First-principles data

Calculations on Tl2IrS2Cl [P21/m] with DFT-r2SCAN yield an energy of formation of -0.60 eV/atom.